Q: What does DFT-r2SCAN give for the (221) face of AlLi<sub>3</sub>As<sub>2</sub> (space group Cmce, #64)?
A: The surface energy σ is 0.52 J m-2.

Task: estimate the DFT-r2SCAN result for Co<sub>3</sub>FeMn<sub>2</sub>Si<sub>2</sub> (space group Pn-3m, #224) (elements: metals).
Answer: lowest energy change on exchanging the positions of two dissimilar atoms -0.36 eV